Calculated properties

PdLaAs (space group P63/mmc, no. 194), (11-20) surface plane, slab thickness = 6.5 Å | r²SCAN | avg. NN distance rNN: 2.689 Å | slab thickness between the outermost nuclei: 4.667 Å | minimum distance between any two atoms: 2.485 Å
AlNi4 (space group C2/m, no. 12), Pb-for-Al substitution (Pb_{Al}), site fraction 1/6 | r²SCAN | ΔE_sub: 2.66 eV
CuAgK2Te2 (space group P-6m2, no. 187) | HSE06 | calculated width of the largest electronic gap close to EF: 1.360 eV | calculated E_gap (HOMO-LUMO): 1.360 eV
CoRb2I4 (space group P21/m, no. 11), neutral I self-interstitial (I_{i}), supercell size: 28 atoms | WC | net magnetic moment of the simulation cell (spin only): 11 μ_B | largest single-site spin moment (m_max): 2.324 μ_B